DFT results

SnPtS2Se2 [P2/m], sheet, 2 layers by r²SCAN+rVV10 => conduction band minimum below the vacuum level 4.85 eV
Pt$_{3}$S$_{2}$Se$_{4}$ [C2/m, No. 12], 2D sheet, 2-layer-thick film by rev-vdW-DF2 => conduction band minimum below the vacuum level 4.89 eV
BO$_{4}$Sb(100) surface [I-4, No. 82], 9.6 Å thick layer by HSE06@PBE => conduction band minimum below the vacuum level 3.46 eV
N$_{5}$Sc$_{3}$Y$_{2}$(110) surface [I4/mmm, No. 139], 4.7 Å thick layer by vdW-DF-cx => conduction band minimum below the vacuum level 2.42 eV
rutile O$_{2}$Ti(110) surface [P4$_{2}$/mnm, No. 136], 12.9 Å thick layer by DFT-LDA => conduction band minimum below the vacuum level 5.68 eV; vs measured: O2Ti (rutile, P42/mnm): electron affinity 3.9 eV (approximate)
AlAs$_{2}$Ga$_{2}$Sb(11-20) surface [P3m1, No. 156], 6.2 Å thick layer by HSE06 hybrid DFT => conduction band minimum below the vacuum level 4.62 eV
α-SnO [P4/nmm], sheet, 5 layers by PBE+D3(BJ) => conduction band minimum below the vacuum level 3.99 eV; vs measured: SnO (P4/nmm): electron affinity 3.8 eV (printed film about 4 nm thick, UPS)
akimotoite (MgSiO3) [R-3], (0001) surface, 4.6 Å film by revTPSS => conduction band minimum below the vacuum level 0.97 eV